Crystal, Space group, System, experimental value, Functional, Result
CsKClI, R3m, -, -, DFT-PBE, lattice constant a 5.000 Å; c 25.02 Å; calculated density 3.075 g/cm^3; mean nearest-neighbour (NN) spacing 3.447 Å; shortest K nearest-neighbour distance 3.347 Å; longest K bond length in the first coordination shell 3.561 Å
BiSbSe2Te, -, sheet, -, DFT-PBE, lattice constant a 4.204 Å; mean nearest-neighbour (NN) spacing 2.922 Å; thickness between the outermost atoms 7.240 Å
MoReS₂Se₂, "P6̄m2, no. 187", -, -, PBE+D3(BJ), lattice constant a 3.259 Å; c 12.16 Å; calculated density 7.481 g/cm^3; mean nearest-neighbour (NN) spacing 2.458 Å
MgSc6HfO12, C2, -1.5% biaxial strain in the (001) plane, -, DFT-PBE, lattice constant a 11.53 Å; b 9.025 Å; c 5.862 Å; calculated density 3.925 g/cm^3; mean nearest-neighbour (NN) spacing 1.986 Å; shortest Mg nearest-neighbour distance 2.113 Å
anatase-type SnO2, I41/amd, -, SnO2 (P42/mnm): density = 6.95 g/cm³ (298 K), DFT-PBEsol, lattice constant a 4.015 Å; c 10.26 Å; calculated density 6.051 g/cm^3; mean nearest-neighbour (NN) spacing 2.065 Å; shortest Sn nearest-neighbour distance 2.065 Å; longest Sn bond length in the first coordination shell 2.083 Å
NbMoN₂, "P3m1, no. 156", P = 2 GPa, -, DFT-PBE, lattice constant a 3.117 Å; c 5.976 Å; calculated density 7.165 g/cm^3; mean nearest-neighbour (NN) spacing 1.964 Å; shortest N nearest-neighbour distance 1.948 Å; longest N bond length in the first coordination shell 2.081 Å
AlB₅P₆, "Amm2, no. 38", P = 3 GPa, -, rev-vdW-DF2, lattice constant a 6.545 Å; b 3.272 Å; c 17.48 Å; calculated density 2.368 g/cm^3; mean nearest-neighbour (NN) spacing 1.879 Å; shortest Al nearest-neighbour distance 2.124 Å
Pt₇Si₄, "Imm2, no. 44", P = 2 GPa, -, DFT-PBEsol, lattice constant a 3.725 Å; b 11.95 Å; c 7.114 Å; calculated density 15.49 g/cm^3; mean nearest-neighbour (NN) spacing 2.418 Å; shortest Si nearest-neighbour distance 2.353 Å
ordered Ca₀.₅Sr₀.₅HfO₃, "P4/mmm, no. 123", P = 10 GPa, -, DFT-PBEsol, lattice constant a 4.008 Å; c 8.014 Å; calculated density 7.492 g/cm^3; mean nearest-neighbour (NN) spacing 2.164 Å; shortest Hf nearest-neighbour distance 1.988 Å; longest Hf bond length in the first coordination shell 2.019 Å
B2AsSb, P3m1, -0.8% biaxial strain in the (0001) plane, -, DFT-PBE, lattice constant a 3.524 Å; c 5.888 Å; calculated density 5.725 g/cm^3; mean nearest-neighbour (NN) spacing 2.129 Å; shortest As nearest-neighbour distance 2.086 Å; longest As bond length in the first coordination shell 2.144 Å
ordered Mg₀.₅Cd₀.₅S₀.₅Se₀.₅, "P3m1, no. 156", -, -, DFT-PBEsol, lattice constant a 4.173 Å; c 6.737 Å; calculated density 4.050 g/cm^3; mean nearest-neighbour (NN) spacing 2.497 Å
Ba2CrGaO5, Imma, -, -, PBE+U, lattice constant a 5.858 Å; b 15.27 Å; c 5.990 Å